Computed values

Q: What does PET-OMAD-S (machine-learned potential) give for MgCd5S2Te4 (space group P3m1) (at 6 GPa) (remark: without LO-TO splitting)?
A: The maximum zone-center phonon frequency (no LO-TO splitting) is 403 cm⁻¹.